Simulation summary

## Mo1 Nb2 Se4 Te2 [P3m1, trigonal], tantalum substituting for niobium (Ta_{Nb}) (site 2 of 2), 25% Ta
optB88-vdW results
density of states within about 0.4 eV of the Fermi level: 0.681 states/eV per atom

## Ru12 Si7 Zr2 [P-6, hexagonal]
DFT-HSE06 results
density of states within about 0.4 eV of the Fermi level: 0.544 states/eV per atom

## ordered W1.5Mo1.5Al [R32, rhombohedral], germanium substituting for aluminum (Ge_{Al}), 1 in 8
DFT-HSE06 results
density of states within about 0.4 eV of the Fermi level: 0.348 states/eV per atom

## Fe2 Ni1 Pd9 [P4/mmm, tetragonal], neutral nickel vacancy defect (Vac_{Ni}), 48-atom cell
DFT-r2SCAN results
density of states within about 0.4 eV of the Fermi level: 0.791 states/eV per atom
spin polarisation near the Fermi level: -42.71 %
largest spin moment on one atom: 3.559 μB

## delta-Al3Ni2 [P-3m1], Bi substituting for Ni, 1 in 12
DFT-HSE06 results
density of states within about 0.4 eV of the Fermi level: 0.168 states/eV per atom

## V3W2Al [P4/mmm], Si substituting for Al, 1 in 4
DFT-HSE06 results
remark: doubtful: the average over energy may be far from the value at the Fermi level itself, and can even change the other way
density of states within about 0.4 eV of the Fermi level: 0.524 states/eV per atom

## fluorite PuO2, phosphorus substituting for oxygen (P_{O}), 12.5% P
WC results
remark: doubtful
density of states within about 0.4 eV of the Fermi level: 1.259 states/eV per atom
spin polarisation near the Fermi level: 96.82 %

## Ga2 Nb5 W1 [P-4m2, tetragonal]
DFT-r2SCAN results
density of states within about 0.4 eV of the Fermi level: 1.056 states/eV per atom
energy of mixing from W3Ga and Nb3Ga in the Pm-3n structure: 3.944 meV/atom

## As1 Cu3 Pd4 [I4/mmm, tetragonal], gallium substituting for arsenic (Ga_{As}), 1 in 4
N12 results
density of states within about 0.4 eV of the Fermi level: 0.367 states/eV per atom

## Ag2 Mg6 Sr1 [P4/mmm, tetragonal]
DFT-PBEsol results
density of states within about 0.4 eV of the Fermi level: 0.426 states/eV per atom

## Ga1 Nb5 Sn2 [C2/c, monoclinic]
DFT-r2SCAN results
density of states within about 0.4 eV of the Fermi level: 0.585 states/eV per atom

## S7 Y5 [C2/m, monoclinic]
DFT-HSE06 results
density of states within about 0.4 eV of the Fermi level: 0.123 states/eV per atom

## Ca5 Ge3 H1 [Fmmm, orthorhombic], silicon substituting for germanium (Si_{Ge}) (9-fold site), 1 in 12
DFT (LDA) results
density of states within about 0.4 eV of the Fermi level: 0.482 states/eV per atom

## BaLaZrTiN5 [I4/mmm]
TASK results
density of states within about 0.4 eV of the Fermi level: 0.511 states/eV per atom

## LaFeSi2 [Cmcm], Al substituting for Si (5-fold site), 1 in 16
DFT-r2SCAN results
density of states within about 0.4 eV of the Fermi level: 0.577 states/eV per atom

## Al3 Hf2 Ti2 [Cmmm, orthorhombic], sodium substituting for hafnium (Na_{Hf}), 1 in 8
DFT-PBEsol results
density of states within about 0.4 eV of the Fermi level: 0.693 states/eV per atom

## ordered SrPd2Ga1.5Al0.5 [P-4m2, tetragonal], neutral strontium vacancy defect (Vac_{Sr}), 40-atom cell
rev-vdW-DF2 results
density of states within about 0.4 eV of the Fermi level: 0.512 states/eV per atom

## C1 Mn3 Zn1 [Pm-3m, cubic]
DFT-PBEsol results
density of states within about 0.4 eV of the Fermi level: 0.914 states/eV per atom
spin polarisation near the Fermi level: -23.02 %
largest spin moment on one atom: 1.711 μB
expt.: ordered moment = 1.6 μB (cubic, for Mn, ferromagnetic cubic phase, between 233 K and 380 K)

## PdNi3Se6 [R3]
DFT (LDA) results
density of states within about 0.4 eV of the Fermi level: 0.587 states/eV per atom

## Al2 Ga6 N5 P3 [Cm, monoclinic], neutral gallium interstitial (Ga_{i}), 32-atom cell
DFT-PBEsol results
density of states within about 0.4 eV of the Fermi level: 0.136 states/eV per atom

## Al1 C2 Mn4 Sn1 [P-6m2, hexagonal], neutral carbon vacancy defect (Vac_{C}), 32-atom cell
DFT-HSE06 results
remark: not the ground state
density of states within about 0.4 eV of the Fermi level: 0.328 states/eV per atom
spin polarisation near the Fermi level: 1.04 %
net spin moment of the cell: 49.2 μB
largest spin moment on one atom: 3.436 μB

## Sc1 Te1 [P63/mmc, hexagonal]
revTPSS results
density of states within about 0.4 eV of the Fermi level: 0.619 states/eV per atom

## WC-type NbN [P-6m2, hexagonal], zinc substituting for niobium (Zn_{Nb}), 25% Zn
DFT-HSE06 results
density of states within about 0.4 eV of the Fermi level: 0.321 states/eV per atom

## TiAgCuAl [F-43m]
AM05 results
density of states within about 0.4 eV of the Fermi level: 0.592 states/eV per atom